First-principles data

With r2SCAN, we obtain for Mo13V2(-111) surface (space group #2) a WF of 4.14 eV.
Calculations on the (11-22) surface of GdNi3AlB (space group P6/mmm) with r2SCAN yield a WF of 3.83 eV.